Q: What does PBEsol give for CdHfN2 (space group I4_1/amd, #141)?
A: The average volume per atom is 12.5 A^3/atom.

Task: estimate the EV93 result for PtGe4S3Te2 (space group I4mm, #107).
Answer: D(E) averaged from about 0.2 eV below to about 0.2 eV above E_F 0.326 states/eV per atom

Task: estimate the PBEsol result for Ba2MgHgO4 (space group P2/m, #10).
Answer: average nearest-neighbor distance at the 2-coordinate Mg site 1.840 Å

Q: What does HISS+SOC give for Cs2K4I5Br (space group Amm2, #38) (under +1.8% shear between [001] and [010])?
A: The calculated band gap is 4.83 eV.

Q: What does GW (G0W0 from PBEsol) give for Mg2Ti2Ir2InAl (space group P-4m2, #115) (under biaxial strain of -1% in the (001) plane)?
A: The calculated band gap is 1.01 eV.

Task: estimate the WC result for MoCoPt2 (space group Pmm2, #25) (up-down-up-down spin configuration).
Answer: D(E) averaged from about 0.4 eV below to about 0.4 eV above E_F 1.066 states/eV per atom, largest atomic spin magnetic moment 1.648 μ_B and E − E(parallel-spin start) 29.20 meV per Co atom

Task: estimate the PET-MAD-S 1.6 (machine-learned potential) result for ordered Ta0.5Nb0.5Ir5 (space group C2/m, #12).
Answer: ΔH_f -0.41 eV per atom

Q: What does r2SCAN give for TiCoGe (space group P6_3mc, #186)?
A: The calculated band gap is 0.00 eV.

Q: What does PBEsol give for KReBr6 (space group R-3) (-2% biaxial strain in the (0001) plane)?
A: The total magnetic moment per atom is 0.25 Bohr magnetons per atom.

Q: What does r2SCAN give for Au2Ga (space group P6_3/mmc, #194)?
A: The ΔH_f is -0.05 eV per atom.

Task: estimate the SevenNet-l3i5 (machine-learned potential) result for ordered Hf0.25Zr0.75N (space group C2/m, #12) (-1.5% axial strain in the [100] direction).
Answer: average volume per atom 12.1 A^3/atom

Q: What does HSE06 give for ThTlLiSe3 (space group Cmcm, #63)?
A: The strong-absorption onset (α = 10 μm⁻¹) is 3.429 eV, the power reflection coefficient at 589 nm is 22.08 %, the refractive index n (λ = 589 nm) is 2.773, the extinction coefficient κ (λ = 589 nm) is 0.000, the refractive index n (λ = 193 nm) is 1.320 and the extinction coefficient κ (λ = 193 nm) is 2.064.